SbTe (space group Fm3̄m, no. 225), (211) face
functional: r2SCAN+rVV10
E_vac − E_F: 4.4 eV